A bismuth vacancy in InBiS3 in #11 was studied in r²SCAN+rVV10 with HSE06 band edges, where its ZPL energy for electron capture by the +2 charge state equals 1.75 eV, its structural relaxation energy after a defect of charge +2 captures an electron equals 0.56 eV, its mean phonon energy ħω for electron capture at q = +2 equals 29 meV, its lower bound on the HR factor for electron capture at charge +2 equals 19.2, its classical electron capture barrier for charge state +2 equals 0.62 eV and its emission maximum assuming radiative electron capture by a center of charge +2 equals 1.19 eV.
Within r²SCAN, a defect chalcopyrite zinc gallium selenide(100) slab in #82 (outermost layer a half-occupied layer of Se, subsurface ZnGa2) is found to have a surface energy per unit area of 0.51 J/m2.
N on Se's site in Ba2B4Se13 in P21/c (site 4e at 0.09 0.12 0.49) was studied in r²SCAN with HSE06 band edges, where its ε(-/0) − Ev equals 0.95 eV and its Ec − ε(-/0) equals 1.29 eV.
The (001) surface of Ba3Ge2B6O16 in P-1 (ending in O over Ge, O, O and O, from the bulk band edges) was studied in r²SCAN, where its valence band maximum below the vacuum level equals 10.11 eV.
a VBaTlO4(100) slab in #62 (outermost layer Tl, subsurface 3 O (out of VO3), V (out of VO3) and Ba2O2, from the bulk band edges) was studied in r²SCAN, where its conduction band minimum below the vacuum level equals 2.68 eV.
Lanthanum substituting for zirconium in polar orthorhombic zirconia was studied in HSE, where its ZPL energy for electron capture by the 0 charge state equals 4.79 eV, its structural relaxation energy after a defect of charge 0 captures an electron equals 1.51 eV, its mean phonon energy ħω for electron capture at q = 0 equals 72 meV, its lower bound on the HR factor for electron capture at charge 0 equals 21.1, its classical electron capture barrier for charge state 0 equals 1.78 eV and its emission maximum assuming radiative electron capture by a center of charge 0 equals 3.28 eV.
Within r²SCAN, a W3Ta(101) slab in #71 (outermost layer a half-occupied layer of W, subsurface W and Ta) is found to have a surface energy per unit area of 3.92 J/m2.
Within r²SCAN+rVV10, a BiSrLi(101) slab in #62 (outermost layer Li, subsurface Bi) is found to have a vertical relaxation of surface lithium (negative towards the centre of the slab) of -0.08 angstrom.
Within r²SCAN, an Y6La5Ca(001) slab in #12 (outermost layer 3 Y, subsurface 3 La) is found to have an electron work function of 3.06 eV.
Within r²SCAN, Hf and La on each other's sites in La2Hf2O7 in P21 (charge: 0) is found to have a defect formation energy E_form of a closely spaced antisite pair of 2.34 eV.
In on Y's site in YInO3 in P63cm (site 4b at 1/3 2/3 0.04, in the growth that favours it most) was studied in r²SCAN with HSE06 band edges, where its formation energy with the Fermi level at midgap equals 0.66 eV.
Within r²SCAN, a random alloy of AgAl0.875Ga0.125Se2 in I-42d is found to have a mean Al–Se NN distance of 2.40 angstrom and a mean Ga–Se NN distance of 2.42 angstrom.
Within r²SCAN+U, a GaCrB2O6(01-12) slab in #148 (outermost layer a half-occupied layer of B2O2, subsurface 2 O, from the bulk band edges) is found to have a conduction band minimum below the vacuum level of 4.62 eV.
Within r²SCAN+rVV10 with HSE06 band edges, potassium substituting for barium in PdBaS2 in #63 (at the defect's most favorable μ limit) is found to have a formation energy (charge 0, Fermi level at VBM) of 0.93 eV and a formation energy (charge -1, Fermi level at VBM) of 0.97 eV.
A bismuth vacancy in BiYSe3 in #11 (at the defect's most favorable μ limit) was studied in r²SCAN+rVV10 with HSE06 band edges, where its formation energy with the Fermi level at midgap equals 1.22 eV.
Experiment gives Ni2Si (Pnma) a work function of 4.94 eV. Within r²SCAN, a (11-20) slab of Ni2Si (dinickel silicide) in #189 (outermost layer 2 Ni, subsurface 3 Si) is found to have an electron work function of 4.78 eV.